Calculated properties

monoclinic HfO2 (space group #14), complex of an In-on-Hf substitution and an O-site vacancy, O site with 3 Hf ligands, mean bond length 2.08 Å, net spin moment 0 μB when the charge is -1 and 1 μB when it is -2; r2SCAN (remark: one charge would lose its carrier to a band; such barriers missed their lab check, and real ones can be far lower); electron capture barrier E_b (classical, CCD, initial charge state q = -1): 0.22 eV
beta-Si3N4 (space group #176), Nb-on-Si substitution, spin magnetic moments of 0 and 1 μB in charge states +1 and 0, respectively; DD-r2SCAN (remark: such barriers missed their lab check, and real ones can be far lower); classical activation energy for hole capture at charge 0, from the CC diagram: 1.84 eV; Marcus barrier height for hole trapping at the defect with charge 0: 1.69 eV
alpha-quartz SiO2, Fe in an interstitial position, spin magnetic moments of 4 and 3 μB in charge states 0 and -1, respectively; HISS (remark: the carrier changes its orbital on the way; one vibration describes it poorly; from an extrapolated curve; such barriers missed their lab check, and real ones can be far lower); electron capture barrier E_b (classical, CCD, initial charge state q = 0): 0.00 eV
4H-SiC (space group #186), C interstitial, spin magnetic moments of 2 and 1 μB in charge states 0 and -1, respectively, metastable in charge state 0; DD-r2SCAN (remark: from an extrapolated curve; such barriers missed their lab check, and real ones can be far lower); classical activation energy for hole capture at charge -1, from the CC diagram: 2.17 eV
diamond cubic Si (space group Fd-3m), Au on Si's site next to In on Si's site, net spin 1 μB at charge -1 and 0 μB at charge -2; r2SCAN (remark: one charge would lose its carrier to a band; from an extrapolated curve; such barriers missed their lab check, and real ones can be far lower); electron capture barrier E_b (classical, CCD, initial charge state q = -1): 0.14 eV
wurtzite GaN, Ca-on-Ga substitution, spin magnetic moments of 1 and 0 μB in charge states 0 and -1, respectively; HSE06 (remark: such barriers missed their lab check, and real ones can be far lower); electron capture barrier E_b (classical, CCD, initial charge state q = 0): 1.63 eV
InGaZnO4 (space group P2/m), interstitial F next to interstitial H, with its cations ordered, net spin 2 μB at charge +2 and 1 μB at charge +1; HSE06 (remark: the same atoms are lower as another defect; from an extrapolated curve; such barriers missed their lab check, and real ones can be far lower); electron capture barrier E_b (classical, CCD, initial charge state q = +2): 0.70 eV; ΔE_b for e⁻ capture (Marcus), initial charge state +2: 0.77 eV; classical activation energy for hole capture at charge +1, from the CC diagram: 0.25 eV; Marcus barrier height for hole trapping at the defect with charge +1: 0.25 eV
beta-Ga2O3 (space group #12), Ag-on-Ga substitution, Ga site with 6 O ligands, mean bond length 2.00 Å, net spin moment 1 μB when the charge is +1 and 2 μB when it is 0; r2SCAN (remark: the host also self-traps holes; such barriers missed their lab check, and real ones can be far lower); classical activation energy for hole capture at charge 0, from the CC diagram: 0.02 eV; Marcus barrier height for hole trapping at the defect with charge 0: 0.03 eV
zinc-blende SiGe (space group F-43m), interstitial B, an ordered alloy, net spin 1 μB at charge 0 and 0 μB at charge -1, in a metastable form at charge -1; DD-r2SCAN (remark: one charge is never the lowest (negative U); a lower electronic state was found; such barriers missed their lab check, and real ones can be far lower); electron capture barrier E_b (classical, CCD, initial charge state q = 0): 0.01 eV; ΔE_b for e⁻ capture (Marcus), initial charge state 0: 0.01 eV
monoclinic ZrO2 (space group #14), Hg-on-Zr substitution, spin magnetic moments of 1 and 0 μB in charge states +1 and 0, respectively, metastable in charge state +1; HISS (remark: the host also self-traps holes; such barriers missed their lab check, and real ones can be far lower); classical activation energy for hole capture at charge 0, from the CC diagram: 0.04 eV; Marcus barrier height for hole trapping at the defect with charge 0: 0.02 eV
corundum (Al2O3), Ir in an interstitial position, spin magnetic moments of 0 and 1 μB in charge states +3 and +2, respectively, metastable in charge state +3; DD-r2SCAN (remark: the same atoms are lower as another defect; the carrier changes its orbital on the way; from an extrapolated curve; such barriers missed their lab check, and real ones can be far lower); electron capture barrier E_b (classical, CCD, initial charge state q = +3): 1.29 eV